First-principles data

1. Li₆GeSbSeS (I4mm): vdW-DF3-opt2 net magnetic moment 0.00 μB/atom